Computed values

formula  symmetry  system  method  remark  result  experimental value
cubic BaFeO3  -  -  r²SCAN+rVV10  -  average DOS within approximately ±0.4 eV of the Fermi level 0.156 states/eV per atom; largest single-site spin moment (m_max) 3.364 μ_B  -
Ca2IrRh3  R-3m  neutral Ir vacancy (V(Ir)), relative to the pure elements, supercell of 24 atoms  r²SCAN  -  energy of formation 1.50 eV  -
YB6  Pm-3m  Pb substituting for Y, 1 in 8  AM05  doubtful: it includes the strain energy of another functional's geometry  energy of substitution 4.08 eV  -
ZrNi4P2  P42/mnm  -  r²SCAN  -  volume 12.0 Å3/atom  -
Cd3Zn4S4Se3  R3m  neutral S on the Se site (S(Se)) (site 2 of 3), periodic cell with 42 atoms  HSE06  -  mean radial displacement of the defect's first coordination shell (positive outward) -0.087 angstrom; maximum change in position of a host atom 0.095 angstrom  -
TiMo2S6  Cm  -  r²SCAN+rVV10  -  calculated E_gap 0.00 eV  -
Hf3CP  Cmcm  C-site B (B(C)), 1-in-6 replacement  HSE12s  -  average DOS within approximately ±0.4 eV of the Fermi level 0.324 states/eV per atom  -
CoAsS  P213  Sb substituting for As, 1 in 8  AM05+U  -  calculated widest band gap in the vicinity of the Fermi level 0.768 eV; calculated HOMO-LUMO gap 0.768 eV  undoped CoAsS (cobaltite, Pca21): band gap 0.75 eV (298 K)
CdHg2STe2  Cmc2_1  (100) face, film thickness 13.3 Å  PET-OMat-S (machine-learned potential)  -  surface energy γ 0.08 J/m²  -
Mg2CdHgTe4  Amm2  -  HLE16  -  calculated widest band gap in the vicinity of the Fermi level 1.488 eV; calculated HOMO-LUMO gap 1.488 eV  -
Cd4HgSeTe4  Imm2  (100) surface, 6.8 Å film  HSE06  -  surface energy γ 0.24 J/m²  -
LaScTa2O8  P2  -  r²SCAN  -  formation energy referenced to the P2/c phases of LaTaO4 and ScTaO4 51.31 meV/atom  -
Sc4In3AlN8  Pmm2  -  M05-2X  -  calculated widest band gap in the vicinity of the Fermi level 4.491 eV; calculated HOMO-LUMO gap 4.491 eV  -
Rb2KCu3P2  R-3m  -  r²SCAN  -  enthalpy of formation -0.37 eV atom⁻¹  -
In2GaAl3Sb6  P1  Al-site Pb (Pb(Al)) (site 1 of 2), 1-in-9 replacement  HSE06  doubtful  energy of substitution 1.48 eV  -
WSnS2Se2  -  Se-site Te (Te(Se)) (2-fold site) in a sheet, x_Te = 12.5%  LDA  doubtful  average DOS within approximately ±0.4 eV of the Fermi level 0.400 states/eV per atom  -
LaIrAl  Pnma  -  r²SCAN  -  a 7.186 angstrom; lattice parameter b 4.271 angstrom; unit-cell parameter c 8.222 angstrom; density 9.427 g/cm^3; average nearest-neighbor distance 2.723 angstrom; shortest interatomic distance 2.594 angstrom  -
Cs4RuO4  I4/m  (100) face, film thickness 8.5 Å  r²SCAN+D3(BJ)  not the ground state  largest single-site spin moment (m_max) 1.103 μ_B  -
HgSbP  P3m1  (11-20) face, film thickness 7.7 Å  HSE06  -  calculated minimum vertical band gap 0.676 eV  -
Nb5Ir4Rh  P4/mmm  (101) face, film thickness 5.6 Å  HSE06  doubtful: it includes the strain energy of another functional's geometry  surface energy γ 2.93 J/m²  -
LiO2  Pbca  -  GGA-PBEsol  -  enthalpy of formation -0.99 eV atom⁻¹  -
TiTe2  P63mc  S substituting for Te (site 1 of 2), 1 in 16  HSE06+D3(BJ)  -  energy of substitution -1.02 eV  -
IrRh2Al4  Cmmm  -  r²SCAN  -  enthalpy of formation -0.97 eV atom⁻¹  -
BaYCuSe3  P2_1/m  (010) face, film thickness 4.1 Å  GGA-PBEsol  -  electron affinity (EA) 2.85 eV  -
Sc2ZrZn  P4/mmm  neutral Sc on the Zr site (Sc(Zr)), relative to the pure elements, supercell of 32 atoms  r²SCAN+SOC  doubtful: it includes the strain energy of another functional's geometry  energy of formation 0.10 eV  -
TiSiNbGe3  C2  (100) face, film thickness 4.3 Å  HSE06  -  average DOS within approximately ±0.2 eV of the Fermi level 0.208 states/eV per atom  -
CuFeSb  P4/nmm  (100) face, film thickness 3.8 Å  HSE06  -  electron work function 4.57 eV  -
Hf5S8  R-3m  Cl substituting for S (3-fold site), 1 in 16  r²SCAN  -  a 7.179 angstrom; unit-cell parameter c 17.72 angstrom; mean dopant-site bond length (CN = 3) 2.660 angstrom; lattice volume change on a per-atom basis 0.209 %  -
Ag8In3  C2/m  (110) surface, 11.2 Å film  r²SCAN+D3(BJ)-ATM  -  surface energy γ 1.13 J/m²  -
ordered Hg0.75Zn0.25S0.5Se0.5  Pmm2  neutral Se vacancy (V(Se)), periodic cell with 32 atoms  r²SCANh+SOC  -  calculated widest band gap in the vicinity of the Fermi level 1.350 eV; calculated HOMO-LUMO gap 1.350 eV  -
Sc2AsSe  P4/mmm  neutral As on the Sc site (As(Sc)) (next to 4 As and 2 Se), relative to the pure elements, supercell of 32 atoms  r²SCAN  -  energy of formation 5.08 eV  -
WMo3  Pm-3n  neutral Mo-on-W antisite, 32-atom cell, W-rich  r²SCAN  -  energy of formation -0.10 eV  -